Calculated properties

Helium at an interstitial site in Zr₃Pt₄As₄ in P-43m was studied in DFT-r2SCAN, where its total magnetic moment of the cell with one extra He atom relative to the pristine cell equals 0.00 Bohr magnetons.

SrBi₂O₄ in P4₂/mbc was studied in r2SCAN+rVV10, where its ρ_calc equals 6.32 g/cm3, its energy relative to the most stable decomposition products equals 135 meV/atom and its cohesion energy equals 4.40 eV atom⁻¹. When SrBi2O4 (C2/m) is measured, the density is 7.392 g/cm³ (from XRD lattice parameters).

Within r2SCAN+rVV10, the (107) facet of Lu₄Pd₃ in I4/mmm is found to have a work function of 3.47 eV.

Sc₃Zr₂Pt₃ in P6₃/mcm was studied in DFT-r2SCAN, where its enthalpy of formation equals -1.01 eV atom⁻¹.

Li₆YN₃ in C2/m was studied in DFT-HSE06, where its enthalpy of formation equals -0.62 eV atom⁻¹.

The (112) facet of BaIn₄O₇ in Cmcm was studied in DFT-r2SCAN (remark: may be polar), where its E_surf equals 1.06 J m⁻².

Within DFT-r2SCAN, nitrogen at an interstitial site in Ca₄₇Sc₂Al₁₇ in P1 is found to have a binding energy of a single interstitial N atom of 3.35 eV, a V(host + one N atom) − V(host) of -2.7 Å³ and a total magnetic moment of the cell with one extra N atom relative to the pristine cell of 0.45 Bohr magnetons.

Within r2SCAN+U, CaNiVO₅ in C2/c is found to have a largest atom-resolved magnetic moment of 1.46 Bohr magnetons, a magnetization of 0.00 T, a modulus of the electron spin polarization P(EF) of 0.00 % and an energy of the lowest non-ferromagnetic order relative to the ferromagnetic state of -7 meV per magnetic atom.

Tb₃IrTe₂ in C2/m was studied in DFT-r2SCAN, where its shear modulus G equals 32 GPa and its Young's modulus (Y) equals 82 GPa.

ordered Na₁.₅Li₁.₅Sb in P3m1 was studied in r2SCAN+rVV10, where its magnetization M equals 0.00 μB/atom.

Bi₃In₃Se₈ in R-3m was studied in r2SCAN+rVV10, where its shear modulus G equals 9 GPa and its Young's modulus (Y) equals 25 GPa.

Pt3Ag2 in Cmc21 was studied in DFT-r2SCAN, where its average volume per atom equals 16.0 Å³ per atom.